DFT results

CaYMgAl in P4mm / DFT-r2SCAN / wavelength at the reflectance minimum: 440 nm / R at the reflectance dip: 53 %
TbMnSi in Pnma / DFT-r2SCAN / wavelength at the reflectance minimum: 610 nm / R at the reflectance dip: 43 %
Y3CBi in Pm-3m, #221 / DFT-r2SCAN / wavelength at the reflectance minimum: 540 nm / R at the reflectance dip: 28 %
LaMg8Ag4 in I4/mmm, #139 / DFT-r2SCAN / wavelength at the reflectance minimum: 450 nm / R at the reflectance dip: 58 %